Relaxed structures from a DFT study of these cases:
- the reaction Si(OiPr)* + iPrOH(g) → Si(OiPr)2* + H* (on O) at a top Si atom (originally bonded to 4 O) on amorphous SiO2 with 1.4 free OH per nm²
- a top Si atom (originally bonded to 4 O) carrying 1 OiPr (the surface has 1 H on its O atoms) on amorphous SiO2 with 1.4 free OH per nm²
- a top Si atom (originally bonded to 4 O) carrying 2 OiPr (the surface has 2 H on its O atoms) on amorphous SiO2 with 1.4 free OH per nm²

They can include metastable forms and reference structures, such as a clean host or a free molecule. Learned potentials proposed many of the starting structures, and made any amorphous part.

A slab (C6H24O60Si29), relaxed in r2SCAN+rVV10 with the first 34 atoms held:
119
Lattice="12.0481 0 0 -0.1842 12.0409 0 0 0 30" pbc="T T F"
H 6.495 8.504 6
H 1.397 2.37 6.221
H 5.891 4.253 6.189
H 11.44 11.547 6.235
O 0.269 11.591 6.618
O 0.771 2.226 6.933
O 8.161 3.645 7.092
H 10.633 4.226 7.212
Si 6.606 3.958 7.436
Si 6.571 8.685 7.449
Si 0.771 0.764 7.654
O 7.192 10.182 7.744
H 2.94 4.14 7.884
Si 9.444 3.98 8.027
O 5.941 2.668 8.148
O 7.549 7.546 8.092
O 5.076 8.57 8.086
O 2.237 0.405 8.21
O 6.488 5.182 8.481
O 9.145 0.083 8.704
O 11.695 0.874 8.784
O 9.067 5.368 8.81
O 3.884 10.753 8.875
O 9.703 2.679 8.951
Si 7.654 6.183 8.968
Si 7.948 10.878 9.001
Si 3.326 0.06 9.346
Si 10.2 1.178 9.301
Si 4.285 9.267 9.312
O 8.806 9.659 9.647
O 2.968 8.441 9.835
O 6.863 11.426 10.101
O 5.329 9.28 10.562
O 2.308 11.819 10.685
Si 3.047 4.289 9.376
O 4.468 1.138 9.632
Si 5.364 2.456 9.623
O 3.113 5.881 9.559
O 4.421 3.693 10.028
O 1.824 3.652 10.238
O 6.683 2.326 10.548
O 7.325 6.405 10.538
Si 2.892 7.046 10.63
O 10.336 1.045 10.883
O 1.468 6.899 11.337
Si 9.12 9.439 11.256
O 9.07 3.187 11.606
O 11.735 3.161 11.651
O 4.146 7.094 11.681
O 9.007 7.888 11.735
O 10.556 10.03 11.663
Si 7.045 11.518 11.702
Si 7.662 2.446 11.794
Si 1.286 3.347 11.75
Si 10.426 2.296 11.924
Si 5.039 8.441 11.942
Si 7.669 6.985 12.013
Si 1.962 0.288 12.15
O 7.971 10.264 12.069
O 8.114 0.844 12.206
O 1.957 1.933 12.24
O 6.45 7.942 12.519
O 0.274 11.806 12.463
O 11.344 6.023 12.622
H 10.775 6.8 12.578
O 5.725 11.771 12.593
O 1.527 4.666 12.705
Si 0.898 6.202 12.697
O 4.208 9.385 12.918
O 6.838 3.002 13.025
Si 11.226 10.719 12.989
O 7.787 5.823 13.14
O 2.79 11.678 13.24
O 10.306 1.649 13.366
H 4.982 6.01 13.439
O -0.024 9.542 13.758
Si 9.096 0.588 13.922
O 1.337 7.223 13.888
O 9.992 11.348 13.884
Si 3.521 10.415 13.955
O 5.337 5.691 14.272
Si 5.955 11.969 14.251
O 7.552 11.6 14.397
Si 6.924 5.558 14.541
Si 7.083 2.608 14.598
Si 1.05 8.669 14.627
O 8.741 8.685 14.565
H 8.486 9.617 14.554
O 5.934 1.45 14.827
O 2.431 9.541 14.767
O 4.766 11.027 14.849
O 8.486 1.845 14.853
H 10.177 4.828 15.008
O 7.098 4.077 15.261
H 11.776 5.256 15.639
O 7.476 6.606 15.626
C 10.779 4.905 15.916
Si 8.546 7.804 15.915
O 0.493 8.424 16.11
H 6.402 9.393 16.071
H 11.651 8.031 16.192
O 10 7.155 16.264
H 10.87 3.908 16.351
C 10.151 5.858 16.911
C 6.722 9.323 17.121
H 7.628 11.28 17.124
H 9.153 5.496 17.18
O 8.015 8.676 17.169
H 5.633 7.49 17.458
H 5.93 11.255 17.643
C 6.88 10.718 17.685
H 4.728 8.962 17.842
H -0.071 6.415 17.908
C 5.712 8.491 17.884
C 10.981 6.047 18.162
H 11.089 5.096 18.685
H 7.202 10.662 18.727
H 10.506 6.763 18.834
H 6.014 8.405 18.93

A slab (C6H24O60Si29), relaxed in r2SCAN+rVV10 with the first 34 atoms held:
119
Lattice="12.0481 0 0 -0.1842 12.0409 0 0 0 30" pbc="T T F"
H 6.495 8.504 6
H 1.397 2.37 6.221
H 5.891 4.253 6.189
H 11.44 11.547 6.235
O 0.269 11.591 6.618
O 0.771 2.226 6.933
O 8.161 3.645 7.092
H 10.633 4.226 7.212
Si 6.606 3.958 7.436
Si 6.571 8.685 7.449
Si 0.771 0.764 7.654
O 7.192 10.182 7.744
H 2.94 4.14 7.884
Si 9.444 3.98 8.027
O 5.941 2.668 8.148
O 7.549 7.546 8.092
O 5.076 8.57 8.086
O 2.237 0.405 8.21
O 6.488 5.182 8.481
O 9.145 0.083 8.704
O 11.695 0.874 8.784
O 9.067 5.368 8.81
O 3.884 10.753 8.875
O 9.703 2.679 8.951
Si 7.654 6.183 8.968
Si 7.948 10.878 9.001
Si 3.326 0.06 9.346
Si 10.2 1.178 9.301
Si 4.285 9.267 9.312
O 8.806 9.659 9.647
O 2.968 8.441 9.835
O 6.863 11.426 10.101
O 5.329 9.28 10.562
O 2.308 11.819 10.685
Si 3.043 4.287 9.372
O 4.466 1.139 9.635
Si 5.363 2.459 9.621
O 3.085 5.878 9.553
O 4.42 3.696 10.025
O 1.821 3.631 10.223
O 6.695 2.323 10.525
O 7.325 6.381 10.549
Si 2.872 7.044 10.625
O 10.349 1.055 10.885
O 1.442 6.896 11.331
Si 9.116 9.442 11.262
O 9.074 3.198 11.606
O 11.741 3.177 11.666
Si 1.297 3.351 11.743
O 4.125 7.095 11.664
O 8.96 7.908 11.746
O 10.561 10.011 11.702
Si 7.05 11.529 11.7
Si 7.663 2.457 11.777
Si 10.43 2.31 11.927
Si 5.026 8.423 11.93
Si 7.657 6.968 12.023
O 7.979 10.283 12.076
Si 1.982 0.295 12.15
O 8.118 0.858 12.194
O 1.954 1.934 12.242
O 6.432 7.926 12.538
O 0.311 11.773 12.492
O 5.727 11.778 12.585
O 1.576 4.671 12.682
O 11.366 5.993 12.718
Si 0.91 6.197 12.704
O 4.223 9.377 12.924
O 6.813 3.02 12.986
Si 11.223 10.735 13.014
O 7.797 5.846 13.19
H 10.804 6.618 13.214
O 2.846 11.716 13.222
O 10.31 1.662 13.371
Si 9.082 0.614 13.923
O 1.36 7.253 13.875
O -0.078 9.557 13.875
Si 3.557 10.443 13.934
O 9.991 11.371 13.892
Si 5.958 11.987 14.241
H 10.526 8.472 14.398
O 7.55 11.655 14.401
H 5.785 7.233 14.487
O 9.993 7.665 14.456
Si 7.029 2.629 14.558
Si 1.101 8.68 14.645
Si 7.261 5.613 14.747
O 2.434 9.607 14.732
O 5.895 1.468 14.799
O 8.458 1.908 14.812
O 4.794 11.025 14.848
O 5.875 6.412 14.977
O 6.944 4.08 15.237
H 10.921 4.74 15.162
H 8.538 9.569 15.6
H 1.227 5.417 15.666
O 8.434 6.092 15.737
H 0.966 3.699 15.988
Si 9.677 7.095 15.968
C 11.242 4.892 16.201
O 0.642 8.409 16.155
C 0.693 4.708 16.299
H 0.199 7.578 16.405
O 10.947 6.272 16.572
C 8.623 9.473 16.69
H 10.697 2.918 16.833
H 10.375 10.723 16.784
H 6.729 8.448 16.893
H 9.41 4.108 17.043
O 9.396 8.29 17.001
H 8.839 11.588 17.014
C 10.486 3.951 17.115
H 6.635 10.207 17.071
C 9.382 10.665 17.231
H 1.02 4.854 17.331
C 7.241 9.326 17.293
H 10.799 4.105 18.149
H 9.496 10.576 18.313
H 7.313 9.218 18.376

A slab (C6H24O60Si29), relaxed in r2SCAN+rVV10 with the first 34 atoms held:
119
Lattice="12.0481 0 0 -0.1842 12.0409 0 0 0 30" pbc="T T F"
H 6.495 8.504 6
H 1.397 2.37 6.221
H 5.891 4.253 6.189
H 11.44 11.547 6.235
O 0.269 11.591 6.618
O 0.771 2.226 6.933
O 8.161 3.645 7.092
H 10.633 4.226 7.212
Si 6.606 3.958 7.436
Si 6.571 8.685 7.449
Si 0.771 0.764 7.654
O 7.192 10.182 7.744
H 2.94 4.14 7.884
Si 9.444 3.98 8.027
O 5.941 2.668 8.148
O 7.549 7.546 8.092
O 5.076 8.57 8.086
O 2.237 0.405 8.21
O 6.488 5.182 8.481
O 9.145 0.083 8.704
O 11.695 0.874 8.784
O 9.067 5.368 8.81
O 3.884 10.753 8.875
O 9.703 2.679 8.951
Si 7.654 6.183 8.968
Si 7.948 10.878 9.001
Si 3.326 0.06 9.346
Si 10.2 1.178 9.301
Si 4.285 9.267 9.312
O 8.806 9.659 9.647
O 2.968 8.441 9.835
O 6.863 11.426 10.101
O 5.329 9.28 10.562
O 2.308 11.819 10.685
Si 3.051 4.289 9.374
O 4.47 1.135 9.632
Si 5.366 2.454 9.623
O 3.127 5.881 9.556
O 4.422 3.689 10.031
O 1.824 3.654 10.232
O 6.69 2.322 10.54
O 7.325 6.403 10.54
Si 2.892 7.044 10.625
O 10.337 1.049 10.883
O 1.461 6.887 11.315
Si 9.118 9.439 11.259
O 9.072 3.191 11.608
O 11.737 3.166 11.655
Si 1.29 3.349 11.746
O 4.139 7.096 11.685
O 8.998 7.891 11.746
O 10.555 10.027 11.669
Si 7.046 11.52 11.701
Si 7.664 2.449 11.789
Si 10.429 2.299 11.926
Si 5.033 8.445 11.944
Si 7.66 6.987 12.015
Si 1.96 0.29 12.148
O 7.972 10.268 12.071
O 8.116 0.847 12.207
O 1.958 1.934 12.236
O 6.446 7.95 12.518
O 0.271 11.808 12.463
O 11.355 6.015 12.645
O 5.725 11.774 12.587
O 1.541 4.669 12.697
Si 0.909 6.205 12.688
H 10.78 6.788 12.688
O 4.199 9.391 12.915
O 6.829 3.009 13.012
Si 11.225 10.72 12.994
O 7.768 5.831 13.152
O 2.789 11.684 13.24
O 10.309 1.65 13.367
H 4.976 6.028 13.5
O -0.02 9.55 13.767
Si 9.092 0.593 13.917
O 1.363 7.24 13.859
O 9.988 11.35 13.887
Si 3.52 10.422 13.956
Si 5.951 11.973 14.245
O 5.348 5.807 14.357
O 7.547 11.611 14.397
Si 7.068 2.613 14.585
Si 6.932 5.577 14.571
O 8.863 8.639 14.641
Si 1.061 8.67 14.622
H 8.611 9.568 14.692
O 5.923 1.455 14.817
O 8.477 1.86 14.838
O 2.431 9.556 14.775
O 4.766 11.033 14.845
H 11.94 5.06 15.075
O 7.065 4.075 15.254
O 7.558 6.568 15.67
H 9.608 4.852 15.792
Si 8.762 7.639 15.918
O 10.185 6.829 15.951
C 11.71 4.989 16.137
O 0.511 8.39 16.103
H 6.304 9.243 16.102
H 11.744 7.857 16.155
H 11.82 3.945 16.437
C 10.295 5.449 16.401
H 0.381 5.59 16.696
H 8.127 10.976 16.761
C 6.22 9.013 17.168
H 5.873 7.985 17.267
O 8.573 8.362 17.343
H 5.465 9.679 17.587
C 8.032 10.655 17.8
C 9.908 5.334 17.862
C 7.548 9.22 17.87
H 8.877 5.648 18.026
H 10.002 4.296 18.187
H 9.001 10.754 18.288
H 7.322 11.32 18.297
H 10.562 5.955 18.477
H 7.448 8.927 18.92

A slab (C6H24O60Si29), relaxed in r2SCAN+rVV10 with the first 34 atoms held:
119
Lattice="12.0481 0 0 -0.1842 12.0409 0 0 0 30" pbc="T T F"
H 6.495 8.504 6
H 1.397 2.37 6.221
H 5.891 4.253 6.189
H 11.44 11.547 6.235
O 0.269 11.591 6.618
O 0.771 2.226 6.933
O 8.161 3.645 7.092
H 10.633 4.226 7.212
Si 6.606 3.958 7.436
Si 6.571 8.685 7.449
Si 0.771 0.764 7.654
O 7.192 10.182 7.744
H 2.94 4.14 7.884
Si 9.444 3.98 8.027
O 5.941 2.668 8.148
O 7.549 7.546 8.092
O 5.076 8.57 8.086
O 2.237 0.405 8.21
O 6.488 5.182 8.481
O 9.145 0.083 8.704
O 11.695 0.874 8.784
O 9.067 5.368 8.81
O 3.884 10.753 8.875
O 9.703 2.679 8.951
Si 7.654 6.183 8.968
Si 7.948 10.878 9.001
Si 3.326 0.06 9.346
Si 10.2 1.178 9.301
Si 4.285 9.267 9.312
O 8.806 9.659 9.647
O 2.968 8.441 9.835
O 6.863 11.426 10.101
O 5.329 9.28 10.562
O 2.308 11.819 10.685
Si 3.026 4.287 9.376
O 4.465 1.146 9.642
Si 5.363 2.469 9.626
O 3 5.873 9.612
O 4.417 3.711 10.018
O 1.812 3.578 10.197
O 6.693 2.351 10.547
O 7.311 6.412 10.529
Si 2.812 7.066 10.662
O 10.405 1.084 10.879
Si 9.132 9.442 11.259
O 1.371 6.916 11.402
O 9.11 3.199 11.608
O 11.771 3.253 11.73
Si 1.343 3.362 11.748
O 4.068 7.128 11.698
O 8.975 7.911 11.746
O 10.577 10.024 11.679
Si 7.072 11.536 11.696
Si 7.7 2.447 11.776
Si 10.479 2.327 11.927
Si 5.017 8.432 11.948
Si 7.651 6.991 12.002
O 7.995 10.286 12.075
Si 2.007 0.299 12.153
O 8.163 0.848 12.167
O 1.973 1.936 12.243
O 6.426 7.924 12.527
O 0.338 11.779 12.492
O 1.778 4.687 12.623
O 5.772 11.815 12.609
Si 1.123 6.197 12.855
O 4.233 9.425 12.926
O 6.895 2.979 13.027
Si 11.29 10.687 12.993
O 7.82 5.81 13.08
O 2.886 11.757 13.231
O 10.362 1.623 13.343
O 11.664 5.948 13.417
O 0.054 9.505 13.761
Si 9.175 0.578 13.922
O 1.725 7.312 13.891
O 10.077 11.331 13.918
Si 3.604 10.491 13.955
Si 6.026 12.002 14.261
O 7.621 11.61 14.393
H 2.478 2.65 14.648
Si 7.165 2.613 14.596
O 9.608 4.821 14.619
Si 8.078 5.362 14.636
Si 1.216 8.708 14.612
H 8.317 9.731 14.607
Si 11.185 5.107 14.746
O 0.019 3.758 14.767
O 8.746 8.885 14.814
O 2.489 9.704 14.811
O 6.012 1.473 14.866
O 8.566 1.838 14.854
O 4.849 11.062 14.865
H 0.418 1.161 15.085
H 9.627 9.128 15.118
O 7.186 4.097 15.227
H 2.561 4.241 15.423
H 8.046 7.471 15.388
C 2.234 3.208 15.553
O 7.77 6.563 15.648
C 0.749 3.141 15.847
C 0.249 1.721 16.008
O 11.446 5.963 16.125
O 0.63 8.37 16.068
H 11.226 1.711 16.221
H 0.24 7.476 16.152
H 2.794 2.774 16.384
H 0.776 1.222 16.823
H 0.549 3.71 16.76
H 9.902 3.895 16.962
H 9.633 6.427 16.998
C 10.565 5.947 17.302
C 10.262 4.535 17.77
H 11.378 7.796 18.097
H 11.139 4.072 18.227
C 11.237 6.756 18.389
H 9.476 4.58 18.525
H 0.164 6.328 18.633
H 10.618 6.733 19.287
